| crystal | space group | case | theory | remark | ⁶⁹Ga principal hyperfine coupling constant (smallest in magnitude) [MHz] | gallium-69 hyperfine parameter along the principal axis of second-strongest coupling [MHz] | ⁶⁹Ga A-tensor eigenvalue of largest magnitude [MHz] |
|---|---|---|---|---|---|---|---|
| β-gallium oxide | C2/m | Li interstitial neighboring a substitutional N impurity at the O site, charge +1, spin 1/2, on the O site with 3 Ga at a mean 1.87 Å, about C1 symmetry, nucleus: Ga with 3 O at 1.84 to 1.87 Å and 1 N at 1.89 Å, 1.89 Å from the atom with the most spin | HSE06 hybrid DFT | the isotropic part lacks core polarization | -118 | -126 | -128 |